Calculated properties

When tetragonal Cd1 Sb2 in #98 is calculated with r2SCAN+rVV10 and r2SCAN (remark: signs depend on the cell's orientation), the e$_{14}$ component of the piezoelectric stress tensor is -0.17 C m⁻².
We ran r2SCAN+rVV10 and r2SCAN on trigonal Ag2 Se1 Sr1 Te1 in #156 (remark: signs depend on the cell's orientation) and found that its e$_{15}$ component of the piezoelectric stress tensor is 0.05 C m⁻², its e$_{22}$ component of the piezoelectric stress tensor is -0.15 C m⁻², its e$_{31}$ component of the piezoelectric stress tensor is 0.09 C m⁻² and its e$_{33}$ component of the piezoelectric stress tensor is 0.09 C m⁻².
When trigonal Mg5 Mn1 Sb4 in #156 is calculated with r2SCAN+rVV10 and PBEsol+U (remark: signs depend on the cell's orientation), the e$_{15}$ component of the piezoelectric stress tensor is 0.05 C m⁻², the e$_{22}$ component of the piezoelectric stress tensor is -0.11 C m⁻², the e$_{31}$ component of the piezoelectric stress tensor is 0.12 C m⁻² and the e$_{33}$ component of the piezoelectric stress tensor is -0.14 C m⁻².
We ran DFT-r2SCAN on tetragonal Cu1 Ga1 Mg2 S4 in #121 (remark: signs depend on the cell's orientation) and found that its e$_{14}$ component of the piezoelectric stress tensor is -0.27 C m⁻² and its e$_{36}$ component of the piezoelectric stress tensor is -0.18 C m⁻².
We ran r2SCAN+rVV10 and r2SCAN on MgGa2Te2Se2 in C2 (remark: signs depend on the cell's orientation) and found that its e$_{14}$ component of the piezoelectric stress tensor is 0.02 C m⁻², its e$_{16}$ component of the piezoelectric stress tensor is -0.11 C m⁻², its e$_{21}$ component of the piezoelectric stress tensor is -0.18 C m⁻², its e$_{22}$ component of the piezoelectric stress tensor is 0.02 C m⁻², its e$_{23}$ component of the piezoelectric stress tensor is 0.11 C m⁻² and its e$_{25}$ component of the piezoelectric stress tensor is -0.01 C m⁻².
When orthorhombic O13 P4 Y2 in #20 is calculated with DFT-r2SCAN (remark: signs depend on the cell's orientation), the e$_{14}$ component of the piezoelectric stress tensor is 0.00 C m⁻², the e$_{25}$ component of the piezoelectric stress tensor is 0.00 C m⁻² and the e$_{36}$ component of the piezoelectric stress tensor is 0.00 C m⁻².
We ran r2SCAN+rVV10 and r2SCAN on rhombohedral Hg1 P2 in #160 (remark: signs depend on the cell's orientation) and found that its e$_{15}$ component of the piezoelectric stress tensor is -0.15 C m⁻², its e$_{22}$ component of the piezoelectric stress tensor is 0.12 C m⁻², its e$_{31}$ component of the piezoelectric stress tensor is -0.04 C m⁻² and its e$_{33}$ component of the piezoelectric stress tensor is -0.07 C m⁻².
We ran r2SCAN and HSE06 on triclinic Gd3 O24 Y13 in #1 (remark: signs depend on the cell's orientation) and found that its e$_{31}$ component of the piezoelectric stress tensor is -0.02 C m⁻², its e$_{32}$ component of the piezoelectric stress tensor is -0.02 C m⁻², its e$_{33}$ component of the piezoelectric stress tensor is -0.03 C m⁻², its e$_{34}$ component of the piezoelectric stress tensor is 0.01 C m⁻², its e$_{35}$ component of the piezoelectric stress tensor is 0.00 C m⁻² and its e$_{36}$ component of the piezoelectric stress tensor is 0.00 C m⁻².
We ran DFT-r2SCAN on monoclinic As1 Cu1 O2 in #5 (remark: signs depend on the cell's orientation) and found that its e$_{34}$ component of the piezoelectric stress tensor is -0.03 C m⁻² and its e$_{36}$ component of the piezoelectric stress tensor is -0.03 C m⁻².
We ran DFT-r2SCAN on tetragonal Cu3 P1 S4 in #121 (remark: signs depend on the cell's orientation) and found that its e$_{14}$ component of the piezoelectric stress tensor is -0.16 C m⁻² and its e$_{36}$ component of the piezoelectric stress tensor is -0.12 C m⁻².
When monoclinic Al3 N4 Sc1 in #8 is calculated with DFT-r2SCAN (remark: signs depend on the cell's orientation), the e$_{31}$ component of the piezoelectric stress tensor is -0.82 C m⁻², the e$_{32}$ component of the piezoelectric stress tensor is 0.33 C m⁻², the e$_{33}$ component of the piezoelectric stress tensor is 0.10 C m⁻² and the e$_{35}$ component of the piezoelectric stress tensor is -0.33 C m⁻².
We ran DFT-r2SCAN on tetragonal Bi4 Hf3 Pd4 in #121 (remark: signs depend on the cell's orientation) and found that its e$_{14}$ component of the piezoelectric stress tensor is 0.10 C m⁻² and its e$_{36}$ component of the piezoelectric stress tensor is 0.09 C m⁻².
We ran DFT-r2SCAN on tetragonal Ga2 Mg1 N4 Si1 in #121 (remark: signs depend on the cell's orientation) and found that its e$_{14}$ component of the piezoelectric stress tensor is -0.45 C m⁻² and its e$_{36}$ component of the piezoelectric stress tensor is -0.73 C m⁻².
When rhombohedral Mg4 S1 Se3 in #160 is calculated with r2SCAN+rVV10 and r2SCAN (remark: signs depend on the cell's orientation), the e$_{15}$ component of the piezoelectric stress tensor is 0.15 C m⁻², the e$_{22}$ component of the piezoelectric stress tensor is -0.21 C m⁻², the e$_{31}$ component of the piezoelectric stress tensor is 0.15 C m⁻² and the e$_{33}$ component of the piezoelectric stress tensor is -0.31 C m⁻².
When monoclinic B3 Ca4 La1 O10 in #8 is calculated with DFT-r2SCAN (remark: signs depend on the cell's orientation), the e$_{11}$ component of the piezoelectric stress tensor is 0.26 C m⁻², the e$_{12}$ component of the piezoelectric stress tensor is 0.38 C m⁻², the e$_{13}$ component of the piezoelectric stress tensor is -0.13 C m⁻², the e$_{15}$ component of the piezoelectric stress tensor is 0.29 C m⁻², the e$_{24}$ component of the piezoelectric stress tensor is 0.36 C m⁻² and the e$_{26}$ component of the piezoelectric stress tensor is 0.89 C m⁻².
When triclinic As2 Ir1 Si3 in #1 is calculated with DFT-r2SCAN (remark: signs depend on the cell's orientation), the e$_{11}$ component of the piezoelectric stress tensor is -0.12 C m⁻², the e$_{12}$ component of the piezoelectric stress tensor is -0.13 C m⁻², the e$_{13}$ component of the piezoelectric stress tensor is 0.00 C m⁻², the e$_{14}$ component of the piezoelectric stress tensor is 0.06 C m⁻², the e$_{15}$ component of the piezoelectric stress tensor is 0.00 C m⁻² and the e$_{16}$ component of the piezoelectric stress tensor is -0.06 C m⁻².
When tetragonal Ag2 Ba1 F8 in #82 is calculated with DFT-r2SCAN (remark: signs depend on the cell's orientation), the e$_{14}$ component of the piezoelectric stress tensor is -0.18 C m⁻², the e$_{15}$ component of the piezoelectric stress tensor is 0.00 C m⁻², the e$_{31}$ component of the piezoelectric stress tensor is 0.01 C m⁻² and the e$_{36}$ component of the piezoelectric stress tensor is -0.28 C m⁻².
We ran DFT-r2SCAN on triclinic N2 O11 Zr7 in #1 (remark: signs depend on the cell's orientation) and found that its e$_{31}$ component of the piezoelectric stress tensor is 0.21 C m⁻², its e$_{32}$ component of the piezoelectric stress tensor is 0.88 C m⁻², its e$_{33}$ component of the piezoelectric stress tensor is 0.91 C m⁻², its e$_{34}$ component of the piezoelectric stress tensor is -0.06 C m⁻², its e$_{35}$ component of the piezoelectric stress tensor is -0.89 C m⁻² and its e$_{36}$ component of the piezoelectric stress tensor is 0.00 C m⁻².
We ran r2SCAN and HSE06 on triclinic Al2 Mn1 S3 Se1 in #1 (remark: signs depend on the cell's orientation) and found that its e$_{11}$ component of the piezoelectric stress tensor is -0.01 C m⁻², its e$_{12}$ component of the piezoelectric stress tensor is -0.01 C m⁻², its e$_{13}$ component of the piezoelectric stress tensor is -0.02 C m⁻², its e$_{14}$ component of the piezoelectric stress tensor is 0.13 C m⁻², its e$_{15}$ component of the piezoelectric stress tensor is -0.02 C m⁻² and its e$_{16}$ component of the piezoelectric stress tensor is 0.00 C m⁻².
When monoclinic Ag1 As1 O2 in #5 is calculated with DFT-r2SCAN (remark: signs depend on the cell's orientation), the e$_{14}$ component of the piezoelectric stress tensor is -0.11 C m⁻², the e$_{16}$ component of the piezoelectric stress tensor is -0.06 C m⁻², the e$_{21}$ component of the piezoelectric stress tensor is -0.08 C m⁻², the e$_{22}$ component of the piezoelectric stress tensor is -0.70 C m⁻², the e$_{23}$ component of the piezoelectric stress tensor is -0.11 C m⁻² and the e$_{25}$ component of the piezoelectric stress tensor is -0.04 C m⁻².
We ran r2SCAN+rVV10 and r2SCAN on monoclinic C$_4$H$_5$LiO$_6$ in #4 (remark: signs depend on the cell's orientation) and found that its e$_{34}$ component of the piezoelectric stress tensor is 0.01 C m⁻² and its e$_{36}$ component of the piezoelectric stress tensor is 0.10 C m⁻².
When monoclinic Ba2 O8 Si3 in #4 is calculated with DFT-r2SCAN (remark: signs depend on the cell's orientation), the e$_{34}$ component of the piezoelectric stress tensor is -0.03 C m⁻² and the e$_{36}$ component of the piezoelectric stress tensor is 0.00 C m⁻².
We ran DFT-r2SCAN on tetragonal Hg1 Mg1 S2 in #122 (remark: signs depend on the cell's orientation) and found that its e$_{14}$ component of the piezoelectric stress tensor is 0.41 C m⁻² and its e$_{36}$ component of the piezoelectric stress tensor is 0.43 C m⁻².
When RhSnSbO6 in P42nm is calculated with DFT-r2SCAN (remark: signs depend on the cell's orientation), the e$_{15}$ component of the piezoelectric stress tensor is -0.04 C m⁻², the e$_{31}$ component of the piezoelectric stress tensor is -0.03 C m⁻² and the e$_{33}$ component of the piezoelectric stress tensor is 0.08 C m⁻².